{"formula": "1T-TaS2", "sg": "P-3m1", "xc": "vdW-DF-cx", "N(E) within ~0.2 eV of EF [states/eV per atom]": 0.469, "mean Fermi velocity ⟨vF⟩ [10⁵ m/s]": 5.560}
{"formula": "Sn₅GeSi₃C", "sg": "Cm, monoclinic", "case": "(001) in-plane biaxial strain of -4.5%, no out-of-plane cell relaxation", "xc": "DFT (LDA)", "N(E) within ~0.2 eV of EF [states/eV per atom]": 0.063, "E(ε) − E(0) [meV per atom]": 55.97, "mean in-plane stress σ∥ (positive = tensile) [GPa]": -9.228}
{"formula": "CoSi₂ (cobalt disilicide)", "sg": "I4/mcm, tetragonal", "case": "at 1.5 GPa", "xc": "DFT (r2SCAN)", "remark": "without LO-TO splitting", "highest Γ-point phonon frequency [cm⁻¹]": 445}
{"formula": "Cd₅SSeTe₃", "sg": "R3m, rhombohedral", "case": "-0.8% uniaxial strain parallel to [0001]", "xc": "hybrid DFT (HSE06)", "calculated lowest direct band-gap energy E_dir [eV]": 1.018, "E(ε) − E(0) [meV per atom]": 0.370, "σ_uniaxial (tensile > 0) [GPa]": -0.460}
{"formula": "Sn₃SiGe₄", "sg": "Cm, monoclinic", "case": "at 0.5 GPa", "xc": "DFT (LDA)", "atomic volume [Å³ per atom]": 25.4}
{"formula": "TiVPd₂Si₄", "sg": "P4/mmm, tetragonal", "xc": "hybrid DFT (HSE06)", "remark": "without LO-TO splitting", "highest Γ-point phonon frequency [cm⁻¹]": 361}
{"formula": "Hf₂Ti₂AsSb", "sg": "I4mm, tetragonal", "xc": "DFT (r2SCAN)", "atomic volume [Å³ per atom]": 18.7}
{"formula": "Mg₄GaSn", "sg": "P4/mmm, tetragonal", "xc": "rVV10", "remark": "without LO-TO splitting", "highest Γ-point phonon frequency [cm⁻¹]": 235}
{"formula": "Al₂B₂N₂SbAs", "sg": "Cm, monoclinic", "case": "at the lattice parameters of Ga₂B₂N₂SbAs", "xc": "DFT (r2SCAN)", "remark": "without LO-TO splitting", "highest Γ-point phonon frequency [cm⁻¹]": 787}
{"formula": "LaH₂Br", "sg": "R3̄m, rhombohedral", "case": "at 4.5 GPa", "xc": "rVV10", "atomic volume [Å³ per atom]": 17.2}
{"formula": "RbCdGaBr₆", "sg": "P312, trigonal", "xc": "PET-OMAD-S (machine-learned potential)", "compression modulus [GPa]": 16}
{"formula": "CsNaMoCl₆", "sg": "P312, trigonal", "case": "+2.4% biaxial strain parallel to (0001)", "xc": "MACE-MPA-0 (machine-learned potential)", "remark": "without LO-TO splitting", "highest Γ-point phonon frequency [cm⁻¹]": 303}